AgBe2AlS4 in R3m
functional: a learned potential, harmonic, on a structure that the potential relaxed and DFT didn't
lowest optical phonon at Γ (negative if imaginary) by a learned potential: -30 cm⁻¹
highest phonon at Γ without the LO shift by a learned potential: 659 cm⁻¹
lowest phonon among the waves that double the cell (negative if imaginary) by a learned potential: -28 cm⁻¹
most imaginary phonon (negative, or 0 if there is none) by a learned potential: -30 cm⁻¹
top of the phonon spectrum by a learned potential: 688 cm⁻¹